- La3Pd4Ge4 (Immm), r2SCAN structure, axes a < b < c: PBEsol + Boltzmann transport with a constant mean free path (remark: the same calculation in r2SCAN missed its lab check; so anisotropic that a polycrystal's value can lie far from the mean) ordinary weak-field Hall coefficient at 295 K (negative if electron-like) (field along a) 3.77 ×10⁻¹⁰ m³/C, ordinary weak-field Hall coefficient at 295 K (negative if electron-like) (field along b) 1.86 ×10⁻¹⁰ m³/C, ordinary weak-field Hall coefficient at 295 K (negative if electron-like) (field along c) -0.587 ×10⁻¹⁰ m³/C, ordinary weak-field Hall coefficient at 295 K (negative if electron-like) (averaged over directions) 1.68 ×10⁻¹⁰ m³/C
- AgLuSi (P$\bar{6}$2m), r2SCAN structure: PBEsol + Boltzmann transport with a constant relaxation time (remark: the same calculation in r2SCAN missed its lab check on Hall coefficients for a constant mean free path; so anisotropic that a polycrystal's value can lie far from the mean) ordinary weak-field Hall coefficient at 295 K (negative if electron-like) (field along a) -30.9 ×10⁻¹⁰ m³/C, ordinary weak-field Hall coefficient at 295 K (negative if electron-like) (field along c) 49.3 ×10⁻¹⁰ m³/C, ordinary weak-field Hall coefficient at 295 K (negative if electron-like) (averaged over directions) -4.16 ×10⁻¹⁰ m³/C
- Cu$_3$S$_4$Sb (Pmn2$_1$), r2SCAN structure, axes c < b < a: LAK + Boltzmann transport with a constant relaxation time (remark: the same calculation in r2SCAN missed its lab check on Hall coefficients for a constant mean free path; its Fermi surface is small, so slight doping could change this greatly; it has a gap, or nearly one, in some functional, so may be no metal) ordinary weak-field Hall coefficient at 295 K (negative if electron-like) (field along a) -16200 ×10⁻¹⁰ m³/C, ordinary weak-field Hall coefficient at 295 K (negative if electron-like) (field along b) -15800 ×10⁻¹⁰ m³/C, ordinary weak-field Hall coefficient at 295 K (negative if electron-like) (field along c) -17100 ×10⁻¹⁰ m³/C, ordinary weak-field Hall coefficient at 295 K (negative if electron-like) (averaged over directions) -16400 ×10⁻¹⁰ m³/C
- GaSe$_8$Ta$_4$ (F$\bar{4}$3m), r2SCAN structure: r2SCAN + SOC + Boltzmann transport with a constant relaxation time (remark: the same calculation in r2SCAN missed its lab check on Hall coefficients for a constant mean free path) ordinary weak-field Hall coefficient at 295 K (negative if electron-like) -34.1 ×10⁻¹⁰ m³/C
- Lu2NiSn6 (Cmmm), r2SCAN structure, axes a < c < b: HSE06 + Boltzmann transport with a constant relaxation time (remark: the same calculation in r2SCAN missed its lab check on Hall coefficients for a constant mean free path; a component's sign depends on the scattering that is assumed; so anisotropic that a polycrystal's value can lie far from the mean) ordinary weak-field Hall coefficient at 295 K (negative if electron-like) (field along a) 1.84 ×10⁻¹⁰ m³/C, ordinary weak-field Hall coefficient at 295 K (negative if electron-like) (field along b) -0.131 ×10⁻¹⁰ m³/C, ordinary weak-field Hall coefficient at 295 K (negative if electron-like) (field along c) 0.143 ×10⁻¹⁰ m³/C, ordinary weak-field Hall coefficient at 295 K (negative if electron-like) (averaged over directions) 0.616 ×10⁻¹⁰ m³/C
- CdLi$_2$Pb (F$\bar{4}$3m), r2SCAN structure: r2SCAN + Boltzmann transport with a constant mean free path (remark: this method missed its lab check; the lattice has imaginary phonons at 295 K in one or more functionals; the bands' parts of the mean Hall coefficient nearly cancel, so unequal scattering could change even its sign) ordinary weak-field Hall coefficient at 295 K (negative if electron-like) -13.7 ×10⁻¹⁰ m³/C
- NiSiZr (Pnma), r2SCAN structure, axes b < a < c: LAK + Boltzmann transport with a constant relaxation time (remark: the same calculation in r2SCAN missed its lab check on Hall coefficients for a constant mean free path) ordinary weak-field Hall coefficient at 295 K (negative if electron-like) (field along a) -110 ×10⁻¹⁰ m³/C, ordinary weak-field Hall coefficient at 295 K (negative if electron-like) (field along b) 26.1 ×10⁻¹⁰ m³/C, ordinary weak-field Hall coefficient at 295 K (negative if electron-like) (field along c) 67.2 ×10⁻¹⁰ m³/C, ordinary weak-field Hall coefficient at 295 K (negative if electron-like) (averaged over directions) -5.42 ×10⁻¹⁰ m³/C
- Ge$_3$LiSr$_2$ (Fmmm), r2SCAN structure, axes a < b < c: HSE06 + Boltzmann transport with a constant mean free path (remark: the same calculation in r2SCAN missed its lab check; the mean Hall coefficient's sign depends on the scattering that is assumed; so anisotropic that a polycrystal's value can lie far from the mean) ordinary weak-field Hall coefficient at 295 K (negative if electron-like) (field along a) -16.0 ×10⁻¹⁰ m³/C, ordinary weak-field Hall coefficient at 295 K (negative if electron-like) (field along b) -32.0 ×10⁻¹⁰ m³/C, ordinary weak-field Hall coefficient at 295 K (negative if electron-like) (field along c) 35.3 ×10⁻¹⁰ m³/C, ordinary weak-field Hall coefficient at 295 K (negative if electron-like) (averaged over directions) -4.22 ×10⁻¹⁰ m³/C
- CoHfP (Pnma), r2SCAN structure, axes b < a < c: PBEsol + Boltzmann transport with a constant mean free path (remark: the same calculation in r2SCAN missed its lab check) ordinary weak-field Hall coefficient at 295 K (negative if electron-like) (field along a) -170 ×10⁻¹⁰ m³/C, ordinary weak-field Hall coefficient at 295 K (negative if electron-like) (field along b) 23.2 ×10⁻¹⁰ m³/C, ordinary weak-field Hall coefficient at 295 K (negative if electron-like) (field along c) 120 ×10⁻¹⁰ m³/C, ordinary weak-field Hall coefficient at 295 K (negative if electron-like) (averaged over directions) -9.00 ×10⁻¹⁰ m³/C
- Ga$_7$Pd$_3$ (Im$\bar{3}$m), r2SCAN structure: LAK + Boltzmann transport with a constant mean free path (remark: the same calculation in r2SCAN missed its lab check; the mean Hall coefficient's sign depends on the scattering that is assumed) ordinary weak-field Hall coefficient at 295 K (negative if electron-like) 2.54 ×10⁻¹⁰ m³/C
- Hg (P6/mmm), r2SCAN structure: r2SCAN + SOC + Boltzmann transport with a constant mean free path (remark: the same calculation in r2SCAN missed its lab check; the lattice has imaginary phonons at 295 K in one or more functionals) ordinary weak-field Hall coefficient at 295 K (negative if electron-like) (field along a) -11.8 ×10⁻¹⁰ m³/C, ordinary weak-field Hall coefficient at 295 K (negative if electron-like) (field along c) -10.4 ×10⁻¹⁰ m³/C, ordinary weak-field Hall coefficient at 295 K (negative if electron-like) (averaged over directions) -11.3 ×10⁻¹⁰ m³/C
- Y5Ir2 (C2/c), r2SCAN structure, axes b < c < a: r2SCAN + SOC + Boltzmann transport with a constant mean free path (remark: the same calculation in r2SCAN missed its lab check; a component's sign depends on the scattering that is assumed) ordinary weak-field Hall coefficient at 295 K (negative if electron-like) (averaged over directions) -1.27 ×10⁻¹⁰ m³/C
- ScAu (Pm-3m), r2SCAN structure: r2SCAN + Boltzmann transport with a constant mean free path (remark: this method missed its lab check; the lattice has imaginary phonons at 295 K in one or more functionals) ordinary weak-field Hall coefficient at 295 K (negative if electron-like) 0.582 ×10⁻¹⁰ m³/C
- Sn$_2$Ta (Fddd), r2SCAN structure, axes a < b < c: LAK + Boltzmann transport with a constant mean free path (remark: the same calculation in r2SCAN missed its lab check) ordinary weak-field Hall coefficient at 295 K (negative if electron-like) (field along a) -4.67 ×10⁻¹⁰ m³/C, ordinary weak-field Hall coefficient at 295 K (negative if electron-like) (field along b) -0.853 ×10⁻¹⁰ m³/C, ordinary weak-field Hall coefficient at 295 K (negative if electron-like) (field along c) 1.31 ×10⁻¹⁰ m³/C, ordinary weak-field Hall coefficient at 295 K (negative if electron-like) (averaged over directions) -1.40 ×10⁻¹⁰ m³/C
- MgPd2 (Pnma), r2SCAN structure, axes b < a < c: PBEsol + Boltzmann transport with a constant mean free path (remark: the same calculation in r2SCAN missed its lab check; so anisotropic that a polycrystal's value can lie far from the mean) ordinary weak-field Hall coefficient at 295 K (negative if electron-like) (field along a) -5.86 ×10⁻¹⁰ m³/C, ordinary weak-field Hall coefficient at 295 K (negative if electron-like) (field along b) -2.06 ×10⁻¹⁰ m³/C, ordinary weak-field Hall coefficient at 295 K (negative if electron-like) (field along c) -1.89 ×10⁻¹⁰ m³/C, ordinary weak-field Hall coefficient at 295 K (negative if electron-like) (averaged over directions) -3.27 ×10⁻¹⁰ m³/C
- CNb$_2$S$_2$ (R$\bar{3}$m), r2SCAN structure: r2SCAN + Boltzmann transport with a constant relaxation time (remark: this method missed its lab check on Hall coefficients for a constant mean free path; without dispersion, so weakly bound layers or chains may lie too far apart; the mean Hall coefficient's sign depends on the scattering that is assumed; so anisotropic that a polycrystal's value can lie far from the mean) ordinary weak-field Hall coefficient at 295 K (negative if electron-like) (field along a) 1.66 ×10⁻¹⁰ m³/C, ordinary weak-field Hall coefficient at 295 K (negative if electron-like) (field along c) -2.65 ×10⁻¹⁰ m³/C, ordinary weak-field Hall coefficient at 295 K (negative if electron-like) (averaged over directions) 0.219 ×10⁻¹⁰ m³/C
- Rb$_2$Sb$_4$Zn$_5$ (Cmcm), r2SCAN structure, axes b < a < c: r2SCAN + SOC + Boltzmann transport with a constant relaxation time (remark: the same calculation in r2SCAN missed its lab check on Hall coefficients for a constant mean free path; without dispersion, so weakly bound layers or chains may lie too far apart; its Fermi surface is small, so slight doping could change this greatly; it has a gap, or nearly one, in some functional, so may be no metal; a component's sign depends on the scattering that is assumed; so anisotropic that a polycrystal's value can lie far from the mean) ordinary weak-field Hall coefficient at 295 K (negative if electron-like) (field along a) -577 ×10⁻¹⁰ m³/C, ordinary weak-field Hall coefficient at 295 K (negative if electron-like) (field along b) -631 ×10⁻¹⁰ m³/C, ordinary weak-field Hall coefficient at 295 K (negative if electron-like) (field along c) -427 ×10⁻¹⁰ m³/C, ordinary weak-field Hall coefficient at 295 K (negative if electron-like) (averaged over directions) -545 ×10⁻¹⁰ m³/C
- La3Pt4 (R-3), r2SCAN structure: LAK + Boltzmann transport with a constant mean free path (remark: the same calculation in r2SCAN missed its lab check; the mean Hall coefficient's sign depends on the scattering that is assumed) ordinary weak-field Hall coefficient at 295 K (negative if electron-like) (field along a) -5.87 ×10⁻¹⁰ m³/C, ordinary weak-field Hall coefficient at 295 K (negative if electron-like) (field along c) 5.56 ×10⁻¹⁰ m³/C, ordinary weak-field Hall coefficient at 295 K (negative if electron-like) (averaged over directions) -2.06 ×10⁻¹⁰ m³/C
- LaCuPb (P63/mmc), r2SCAN structure: r2SCAN + SOC + Boltzmann transport with a constant mean free path (remark: the same calculation in r2SCAN missed its lab check; the mean Hall coefficient's sign depends on the scattering that is assumed; so anisotropic that a polycrystal's value can lie far from the mean) ordinary weak-field Hall coefficient at 295 K (negative if electron-like) (field along a) -17.5 ×10⁻¹⁰ m³/C, ordinary weak-field Hall coefficient at 295 K (negative if electron-like) (field along c) -7.16 ×10⁻¹⁰ m³/C, ordinary weak-field Hall coefficient at 295 K (negative if electron-like) (averaged over directions) -14.1 ×10⁻¹⁰ m³/C
- full-Heusler GeLiPd$_2$, r2SCAN structure: r2SCAN + Boltzmann transport with a constant mean free path (remark: this method missed its lab check; the lattice has imaginary phonons at 295 K in one or more functionals; the bands' parts of the mean Hall coefficient nearly cancel, so unequal scattering could change even its sign) ordinary weak-field Hall coefficient at 295 K (negative if electron-like) 0.012 ×10⁻¹⁰ m³/C
- Ga$_{12}$PdY$_4$ (Im$\bar{3}$m), r2SCAN structure: r2SCAN + Boltzmann transport with a constant relaxation time (remark: this method missed its lab check on Hall coefficients for a constant mean free path) ordinary weak-field Hall coefficient at 295 K (negative if electron-like) 4.73 ×10⁻¹⁰ m³/C
- AlHf$_3$N (Cmcm), r2SCAN structure, axes a < c < b: HSE06 + Boltzmann transport with a constant relaxation time (remark: the same calculation in r2SCAN missed its lab check on Hall coefficients for a constant mean free path; so anisotropic that a polycrystal's value can lie far from the mean) ordinary weak-field Hall coefficient at 295 K (negative if electron-like) (field along a) 17.1 ×10⁻¹⁰ m³/C, ordinary weak-field Hall coefficient at 295 K (negative if electron-like) (field along b) 0.577 ×10⁻¹⁰ m³/C, ordinary weak-field Hall coefficient at 295 K (negative if electron-like) (field along c) -2.63 ×10⁻¹⁰ m³/C, ordinary weak-field Hall coefficient at 295 K (negative if electron-like) (averaged over directions) 5.02 ×10⁻¹⁰ m³/C
- Zr2Ni2In (P4/mbm), r2SCAN structure: HSE06 + Boltzmann transport with a constant relaxation time (remark: the same calculation in r2SCAN missed its lab check on Hall coefficients for a constant mean free path; so anisotropic that a polycrystal's value can lie far from the mean) ordinary weak-field Hall coefficient at 295 K (negative if electron-like) (field along a) 3.43 ×10⁻¹⁰ m³/C, ordinary weak-field Hall coefficient at 295 K (negative if electron-like) (field along c) 10.9 ×10⁻¹⁰ m³/C, ordinary weak-field Hall coefficient at 295 K (negative if electron-like) (averaged over directions) 5.92 ×10⁻¹⁰ m³/C
- LiRh2Si2 (P4/mbm), r2SCAN structure: r2SCAN + SOC + Boltzmann transport with a constant relaxation time (remark: the same calculation in r2SCAN missed its lab check on Hall coefficients for a constant mean free path; the mean Hall coefficient's sign depends on the scattering that is assumed) ordinary weak-field Hall coefficient at 295 K (negative if electron-like) (field along a) 0.612 ×10⁻¹⁰ m³/C, ordinary weak-field Hall coefficient at 295 K (negative if electron-like) (field along c) -6.66 ×10⁻¹⁰ m³/C, ordinary weak-field Hall coefficient at 295 K (negative if electron-like) (averaged over directions) -1.81 ×10⁻¹⁰ m³/C
- MnP-type NiSi, r2SCAN structure, axes b < a < c: HSE06 + Boltzmann transport with a constant mean free path (remark: the same calculation in r2SCAN missed its lab check) ordinary weak-field Hall coefficient at 295 K (negative if electron-like) (field along a) 0.689 ×10⁻¹⁰ m³/C, ordinary weak-field Hall coefficient at 295 K (negative if electron-like) (field along b) -3.81 ×10⁻¹⁰ m³/C, ordinary weak-field Hall coefficient at 295 K (negative if electron-like) (field along c) 0.328 ×10⁻¹⁰ m³/C, ordinary weak-field Hall coefficient at 295 K (negative if electron-like) (averaged over directions) -0.931 ×10⁻¹⁰ m³/C
- B$_2$Co$_2$La (I4/mmm), r2SCAN structure: LAK + Boltzmann transport with a constant mean free path (remark: the same calculation in r2SCAN missed its lab check) ordinary weak-field Hall coefficient at 295 K (negative if electron-like) (field along a) 0.622 ×10⁻¹⁰ m³/C, ordinary weak-field Hall coefficient at 295 K (negative if electron-like) (field along c) 5.30 ×10⁻¹⁰ m³/C, ordinary weak-field Hall coefficient at 295 K (negative if electron-like) (averaged over directions) 2.18 ×10⁻¹⁰ m³/C
- ClHSc (R$\bar{3}$m), r2SCAN structure: HSE06 + Boltzmann transport with a constant relaxation time (remark: the same calculation in r2SCAN missed its lab check on Hall coefficients for a constant mean free path; without dispersion, so weakly bound layers or chains may lie too far apart; a component's sign depends on the scattering that is assumed; so anisotropic that a polycrystal's value can lie far from the mean; numerically unsure, as it hardly conducts in one direction) ordinary weak-field Hall coefficient at 295 K (negative if electron-like) (field along a) -49.7 ×10⁻¹⁰ m³/C, ordinary weak-field Hall coefficient at 295 K (negative if electron-like) (field along c) 58.9 ×10⁻¹⁰ m³/C, ordinary weak-field Hall coefficient at 295 K (negative if electron-like) (averaged over directions) -13.5 ×10⁻¹⁰ m³/C
- inverse perovskite Ba$_3$OPb (Pm$\bar{3}$m), r2SCAN structure: HSE06 + Boltzmann transport with a constant mean free path (remark: the same calculation in r2SCAN missed its lab check; without dispersion, so weakly bound layers or chains may lie too far apart; its Fermi surface is small, so slight doping could change this greatly; it has a gap, or nearly one, in some functional, so may be no metal; the mean Hall coefficient's sign depends on the scattering that is assumed; may not be converged) ordinary weak-field Hall coefficient at 295 K (negative if electron-like) -776 ×10⁻¹⁰ m³/C
- Ni$_2$Sc$_3$Si$_3$ (Cmcm), r2SCAN structure, axes a < b < c: LAK + Boltzmann transport with a constant relaxation time (remark: the same calculation in r2SCAN missed its lab check on Hall coefficients for a constant mean free path) ordinary weak-field Hall coefficient at 295 K (negative if electron-like) (field along a) -4.98 ×10⁻¹⁰ m³/C, ordinary weak-field Hall coefficient at 295 K (negative if electron-like) (field along b) 4.68 ×10⁻¹⁰ m³/C, ordinary weak-field Hall coefficient at 295 K (negative if electron-like) (field along c) 10.2 ×10⁻¹⁰ m³/C, ordinary weak-field Hall coefficient at 295 K (negative if electron-like) (averaged over directions) 3.30 ×10⁻¹⁰ m³/C
- In$_2$LiPt (Fm$\bar{3}$m), r2SCAN structure: r2SCAN + Boltzmann transport with a constant mean free path (remark: this method missed its lab check) ordinary weak-field Hall coefficient at 295 K (negative if electron-like) 2.42 ×10⁻¹⁰ m³/C
- antifluorite PRh$_2$: PBEsol + Boltzmann transport with electron-phonon scattering (remark: the same calculation in r2SCAN missed its lab check on Hall coefficients for a constant mean free path) ordinary weak-field Hall coefficient at 295 K (negative if electron-like) 2.40 ×10⁻¹⁰ m³/C, phonon-limited Hall mobility at 295 K 63 cm²/(V s)
- Cu$_2$Sn$_2$Y (P4/nmm), r2SCAN structure: PBEsol + Boltzmann transport with a constant mean free path (remark: the same calculation in r2SCAN missed its lab check) ordinary weak-field Hall coefficient at 295 K (negative if electron-like) (field along a) 2.13 ×10⁻¹⁰ m³/C, ordinary weak-field Hall coefficient at 295 K (negative if electron-like) (field along c) 3.32 ×10⁻¹⁰ m³/C, ordinary weak-field Hall coefficient at 295 K (negative if electron-like) (averaged over directions) 2.52 ×10⁻¹⁰ m³/C